Simulation summary

LaRhSb2 [C2/m], substitutional Ni on the Rh site (Ni_Rh), 1-in-8 replacement
functional: PBEsol
density of states within about 0.4 eV of the Fermi level: 0.656 states/eV per atom

Pt5Pd2Zn [C2/m], neutral Pt vacancy (V_Pt) (next to 4 Pd, 6 Pt and 2 Zn), supercell size: 32 atoms, reference: pure elements
functional: AM05
remark: doubtful: it includes the strain energy of another functional's geometry
defect formation energy: 2.14 eV

(010) ordered MoSi1.5Ge0.5 surface [Amm2], film 6.8 angstroms in thickness
functional: r2SCAN
density of states within about 0.2 eV of the Fermi level: 0.613 states/eV per atom

(100) Y2Cu2O5 surface [C2/m], film 11.5 angstroms in thickness
functional: r2SCAN
mean distance to the nearest neighbour: 1.970 Å
distance between the film's outermost nuclei: 9.896 Å
shortest distance between two atoms: 1.865 Å

V4Mo3Co [P4/mmm]
functional: N12
density of states within about 0.4 eV of the Fermi level: 1.010 states/eV per atom
spin polarisation near the Fermi level: 7.90 %
largest spin moment on one atom: 0.873 μB

VIr3 [Pm-3m], Zr substituting for V, 25% Zr
functional: HSE06
density of states within about 0.4 eV of the Fermi level: 0.340 states/eV per atom

ordered Hg0.5Mg0.25Zn0.25Se [I-4]
functional: PBEsol
mean electron mass: 0.04 m_e

(110) Sc3PdNi2 surface [P4/mmm], film 4.5 angstroms in thickness
functional: PBEsol
work function: 3.33 eV

CaCu2GeS4 [I-42m], Se substituting for S, 1 in 16
functional: r²SCANh
calculated widest gap near the Fermi level: 2.135 eV
calculated gap between filled and empty levels: 2.135 eV

Sc2Ir6B [Fm-3m]
functional: PBEsol
remark: doubtful
density of states within about 0.4 eV of the Fermi level: 0.447 states/eV per atom

ordered HfSe0.25S0.25Te1.5 [P3m1]
functional: PBEsol
remark: doubtful: it includes the strain energy of another functional's geometry
energy of formation: -0.96 eV/atom

(001) MgTi4N5 surface [Immm], film 14.9 angstroms in thickness
functional: PBEsol
density of states within about 0.2 eV of the Fermi level: 0.398 states/eV per atom